rhombohedral TlInSe₂ (thallium indium diselenide) [R3m, rhombohedral] (temperature: 600, carriers: electrons, doping: 19) was studied in derived from strained cells' stresses (r2SCAN+rVV10), where its longitudinal sound velocity equals 3.2 km/s.